{"formula": "(11̄02) surface of α-Al₂O₃ with 1.6 HF per nm² adsorbed on the clean surface", "case": "1.22 nm² cell", "xc": "r2SCAN+rVV10", "remark": "from a provisional projection", "bond-averaged F-Al ICOHP for added F atoms with Al coordination number 1 [eV]": -6.95, "ICOBI-derived mean bond order of F–Al bonds formed by added F having 1 Al in the first coordination shell": 0.52}
{"formula": "(0001) surface of AlN with an F : top-Al ratio of 3 : 4, loaded with 1.0 HF/nm²", "case": "1.00 nm² cell", "xc": "r2SCAN+rVV10", "remark": "a rebuilt layer, which a real surface needn't reach; from a provisional projection; the polar slab has an unscreened field", "F–Al ICOHP averaged over added F coordinated to 1 Al and 1 H [eV]": -5.50, "mean ICOBI(F–Al) bond order, added F bonded to 1 Al and 1 H": 0.41, "mean H–F ICOHP for added F bonded to 1 Al and 1 H [eV]": -6.26, "mean fluorine–hydrogen bond order ICOBI for newly added fluorine bonded to 1 aluminum and 1 hydrogen": 0.44}